DFT results

[rev-vdW-DF2] reaction Ir(Me-amd)(CO)2* → Ir(CO)2* + Me-amd* on Ir(111) precovered with 11.2 Al per nm², 1.61 nm² cell, Me-amd: N,N'-dimethylacetamidinate (remark: the surface itself rearranges; the search may have missed a lower arrangement of the layer): iridium-carbon distance in the activated complex (bond being broken) = 2.69 Å, TS imaginary mode frequency with a frozen slab (absolute value) = 159 1/cm, q_Bader(ads) at the TS = -3.68 e, ZPE correction to the forward barrier = -0.02 eV